Computed values

Task: estimate the DFT-HSE06 result for Mg2Cd4Se2S3Te (space group #8).
Answer: mixing enthalpy with respect to Cm Mg2Cd4Se5Te and Cm Mg2Cd4S5Te -1.045 meV atom⁻¹